DFT results

Formula & Space group & Functional & Remark & Energy relative to the composition-weighted average of Sc3InGa2N6 and Y3InGa2N6 in their Cm forms [meV per atom] \\
\hline
Ga2InSc2YN6 & Cm & GGA-PBEsol & doubtful: the cell and its end members may not have kept one structure & 26.49 \\